Formula & Case & Theory & Average Bader charge of Pb [e] & Average Bader charge of Zr [e] & Average Bader charge of O [e] \\
\hline
lead-doped ZrO$_2$, monoclinic P21/c polymorph, 9.38% cation-site substitution, 4.69% of O sites vacant as compensation & zero stress, one Zr$_{29}$Pb$_3$O$_{61}$ special quasirandom structure (SQS) & r2SCAN+rVV10 & 1.36 & 2.67 & -1.34 \\